| crystal | space group | method | upper limit of the Fermi level under n-type doping, measured down from the CBM [eV] |
|---|---|---|---|
| sodium metathioborate (NaBS₂) | R-3c | the study of doping limits (r²SCAN+rVV10, against HSE06's band edges) | 1.11 |